Computed values

At the r2SCAN+rVV10 level, Hf4CO [P21/c] shows a magnetic moment per atom of 0.00 μ_B/atom. According to r2SCAN, MnSc4S7 [Cm] has a magnetic moment per atom of 0.00 μ_B/atom. According to HSE06, Rb2Sb4O11 [C2/m] has a magnetic moment per atom of 0.00 μ_B/atom. According to vdW-DF3-opt2, Pt2InSe3 [P-3m1] has a magnetic moment per atom of 0.00 μ_B/atom. At the r2SCAN+rVV10 level, CaCu2O2 [I41/amd] shows a magnetic moment per atom of 0.00 μ_B/atom. According to r2SCAN+U, MgV13O18 [P1] has a magnetic moment per atom of 0.00 μ_B/atom. According to r2SCAN, Rb2AgScCl6 [Fm-3m] has a magnetic moment per atom of 0.00 μ_B/atom. At the r2SCAN level, L12 Fe3Ni shows a magnetic moment per atom of 2.29 μ_B/atom. According to r2SCAN+rVV10, half-Heusler ZrPdSn has a magnetic moment per atom of 0.00 μ_B/atom. At the HSE06 level, ScGa(BO3)2 [R-3] shows a magnetic moment per atom of 0.00 μ_B/atom. At the r2SCAN level, VW7 [P4/mmm] shows a magnetic moment per atom of 0.00 μ_B/atom. At the r2SCAN level, LiGdTe2 [R-3m] (remark: the magnetic order is undecided) shows a magnetic moment per atom of 1.75 μ_B/atom. At the r2SCAN+rVV10 level, Ba2NiGa [Amm2] shows a magnetic moment per atom of 0.00 μ_B/atom. According to r2SCAN, Y6Co2In [Immm] has a magnetic moment per atom of 0.04 μ_B/atom. At the r2SCAN+rVV10 level, Pr3SbTe2 [Immm] (remark: 4f moments left out) shows a magnetic moment per atom of 0.00 μ_B/atom. At the r2SCAN level, Ta4MoMn [P4/mmm] shows a magnetic moment per atom of 0.00 μ_B/atom. According to r2SCAN, CaCuGe2 [Cmcm] has a magnetic moment per atom of 0.00 μ_B/atom. At the r2SCAN level, LuNi2B2C [I4/mmm] shows a magnetic moment per atom of 0.00 μ_B/atom. At the vdW-DF3-opt2 level, Sb3Te2 [P-3m1] shows a magnetic moment per atom of 0.00 μ_B/atom. At the HSEsol level, AgAl3As2Te2 [P-4m2] shows a magnetic moment per atom of 0.00 μ_B/atom. At the r2SCAN level, CsNa6Hg4 [P4/mmm] shows a magnetic moment per atom of 0.00 μ_B/atom. At the r2SCAN+rVV10 level, IrSbSe4 [P-1] shows a magnetic moment per atom of 0.00 μ_B/atom. At the r2SCAN+rVV10 level, Sc3TlO [Pm-3m] shows a magnetic moment per atom of 0.00 μ_B/atom. According to r2SCAN+U, Y3WO7 [Cmcm] (remark: the magnetic order is undecided) has a magnetic moment per atom of 0.09 μ_B/atom.